Simulation summary

Compound & Symmetry & Theory & Shear modulus [GPa] & Young's modulus [GPa] \\
\hline
K$_{6}$Mg$_{5}$(CO$_{3}$)$_{8}$ & R$\bar{3}$ & r2SCAN+rVV10 & 34 & 89 \\